Computed values

* Pb2Bi2Te5 (Cm), (010) surface, 12.7 Å film: PBE ionisation energy 4.30 eV
* TiCoCuAl (P4mm), (110) surface, 4.0 Å film: PBEsol workfunction 4.34 eV
* beta-InSe (P6$_3$/mmc), As$_{\mathrm{Se}}$, 1 in 16: PBE+D3(BJ) a-axis length 4.044 angstrom, c 16.53 angstrom, avg. dopant–NN distance (3 neighbors) 2.597 angstrom, relative change in mean atomic volume -0.367 %
* HfZr$_2$N$_3$ (110) surface (I4/mmm), 6.8 Å film: PBEsol near-Fermi-level density of states (DOS, window half-width ≈ 0.2 eV) 0.334 states/eV per atom